crystal, space group, case, theory, remark, result
tetragonal YC2, -, "grain-boundary-free, perfectly rough surfaces (p = 0), orientationally averaged", r2SCAN + a Boltzmann size-effect model, not checked against measurements; its bulk resistivity comes from a calculation that missed its lab check, resistivity of a 5 nm wide square wire at 295 K 36.4 micro-ohm cm; resistivity of a 10 nm wide square wire at 295 K 25.4 micro-ohm cm; resistivity of a 20 nm wide square wire at 295 K 20.0 micro-ohm cm; resistivity of a 50 nm wide square wire at 295 K 16.9 micro-ohm cm
fully lithiated graphite (LiC6), -, "monocrystalline with (10-11) top facet, current flow in the plane of that facet and normal to [-12-10], zero surface specularity", r2SCAN + a Boltzmann size-effect model, not checked against measurements; its bulk resistivity comes from a calculation that missed its lab check, resistivity of a 5 nm wide square wire at 295 K 72.5 micro-ohm cm; resistivity of a 10 nm wide square wire at 295 K 41.0 micro-ohm cm; resistivity of a 20 nm wide square wire at 295 K 24.9 micro-ohm cm
FeB-type HfSi, -, "monocrystalline with (011) top facet, current flow in the plane of that facet and normal to [01-1], zero surface specularity", r2SCAN + a Boltzmann size-effect model, not checked against measurements; its bulk resistivity comes from a calculation that missed its lab check, resistivity of a 5 nm wide square wire at 295 K 84.5 micro-ohm cm; resistivity of a 10 nm wide square wire at 295 K 51.5 micro-ohm cm; resistivity of a 20 nm wide square wire at 295 K 34.5 micro-ohm cm
gamma-AlTi, "P4/mmm, No. 123", "monocrystalline with (001) top facet, current flow in the plane of that facet and normal to [100], zero surface specularity", r2SCAN + a Boltzmann size-effect model, not checked against measurements; its bulk resistivity comes from a calculation that missed its lab check, resistivity of a 5 nm wide square wire at 295 K 27.0 micro-ohm cm; resistivity of a 10 nm wide square wire at 295 K 20.6 micro-ohm cm; resistivity of a 20 nm wide square wire at 295 K 17.3 micro-ohm cm
tetragonal Ni3Ta, -, "grain-boundary-free, perfectly rough surfaces (p = 0), orientationally averaged", r2SCAN + a Boltzmann size-effect model, not checked against measurements; its bulk resistivity comes from a calculation that missed its lab check, resistivity of a 5 nm wide square wire at 295 K 36.7 micro-ohm cm; resistivity of a 10 nm wide square wire at 295 K 23.0 micro-ohm cm; resistivity of a 20 nm wide square wire at 295 K 16.1 micro-ohm cm; resistivity of a 50 nm wide square wire at 295 K 12.0 micro-ohm cm
D019 Ir3Mo, -, "(0001) single crystal, transport along [11-20], fully diffuse surface scattering (p = 0)", r2SCAN + a Boltzmann size-effect model, not checked against measurements; its bulk resistivity comes from a calculation that missed its lab check, resistivity of a 5 nm wide square wire at 295 K 31.3 micro-ohm cm; resistivity of a 10 nm wide square wire at 295 K 23.1 micro-ohm cm; resistivity of a 20 nm wide square wire at 295 K 18.9 micro-ohm cm
CaF2-type CoSi2, -, "monocrystalline with (110) top facet, current flow in the plane of that facet and normal to [1-10], zero surface specularity", r2SCAN + a Boltzmann size-effect model, not checked against measurements; its bulk resistivity comes from a calculation that missed its lab check, resistivity of a 5 nm wide square wire at 295 K 24.6 micro-ohm cm; resistivity of a 10 nm wide square wire at 295 K 16.8 micro-ohm cm; resistivity of a 20 nm wide square wire at 295 K 12.7 micro-ohm cm
LuCd2, P6/mmm, "averaged over orientations, single crystal with fully diffuse surfaces", RPBE + a Boltzmann size-effect model, not checked against measurements; its bulk resistivity comes from a calculation that missed its lab check; the phonons aren't converged; the lattice has imaginary phonons at 295 K in one or more functionals, resistivity of a 5 nm wide square wire at 295 K 39.8 micro-ohm cm; resistivity of a 10 nm wide square wire at 295 K 28.0 micro-ohm cm; resistivity of a 20 nm wide square wire at 295 K 22.1 micro-ohm cm; resistivity of a 50 nm wide square wire at 295 K 18.8 micro-ohm cm
InTi2C, "P6_3/mmc, No. 194", "(10-11) single crystal, transport along [-12-10], fully diffuse surface scattering (p = 0)", r2SCAN + a Boltzmann size-effect model, not checked against measurements; its bulk resistivity comes from a calculation that missed its lab check, resistivity of a 5 nm wide square wire at 295 K 34.1 micro-ohm cm; resistivity of a 10 nm wide square wire at 295 K 21.2 micro-ohm cm; resistivity of a 20 nm wide square wire at 295 K 14.6 micro-ohm cm
tetragonal WSi2, I4/mmm, "(001) top surface, current in that plane and perpendicular to [100], single crystal with fully diffuse surfaces", r2SCAN + a Boltzmann size-effect model, not checked against measurements; its bulk resistivity comes from a calculation that missed its lab check, resistivity of a 5 nm wide square wire at 295 K 91.4 micro-ohm cm; resistivity of a 10 nm wide square wire at 295 K 54.0 micro-ohm cm; resistivity of a 20 nm wide square wire at 295 K 34.0 micro-ohm cm
RuSb, "Pnma, No. 62", "grain-boundary-free, perfectly rough surfaces (p = 0), orientationally averaged", r2SCAN + SOC + a Boltzmann size-effect model, not checked against measurements; its bulk resistivity comes from a calculation that missed its lab check, resistivity of a 5 nm wide square wire at 295 K 99.6 micro-ohm cm; resistivity of a 10 nm wide square wire at 295 K 85.2 micro-ohm cm; resistivity of a 20 nm wide square wire at 295 K 78.4 micro-ohm cm; resistivity of a 50 nm wide square wire at 295 K 74.5 micro-ohm cm
AlAgLi2, "F-43m, No. 216", "grain-boundary-free, perfectly rough surfaces (p = 0), orientationally averaged", PBEsol + a Boltzmann size-effect model, not checked against measurements; its bulk resistivity comes from a calculation that missed its lab check, resistivity of a 5 nm wide square wire at 295 K 23.3 micro-ohm cm; resistivity of a 10 nm wide square wire at 295 K 14.8 micro-ohm cm; resistivity of a 20 nm wide square wire at 295 K 10.4 micro-ohm cm; resistivity of a 50 nm wide square wire at 295 K 7.88 micro-ohm cm